Calculated properties

The reaction AsH3(g) → AsH2* + H* (dissociative adsorption) at the two atoms of one dimer (bare Si and bare Si) on otherwise H-covered Si(001)-2×1 (2.36 nm² cell) was studied in HSE06-D3(BJ)//r2SCAN+rVV10 (remark: not checked against measurements), where its precursor-state adsorption energy before reaction (negative = bound) equals -1.00 eV and its energy change on going from the separated reactants to the product equals -2.72 eV.